NiCa₂Te₄O₁₀Cl₂ [P1̄], substitutional antimony on the tellurium site (SbTe) (4-fold site), 1/8 substitution
functional: PBEsol
remark: doubtful: the cell isn't fully relaxed
net spin moment of the cell: 3 μB
largest spin moment on one atom: 1.412 μB

LaNa₂O₆I [R3̄], substitutional nitrogen on the oxygen site (NO), 1/18 substitution
functional: PBEsol
net spin moment of the cell: 1 μB
largest spin moment on one atom: 0.630 μB